Calculated properties

Crystal  Method  ETS − EIS, with the adsorbed reactant as initial state [eV]
CH2NHC(a) → CHNHC(a) + H(a) on the Ru(10-11) facet  RPBE//rev-vdW-DF2  0.49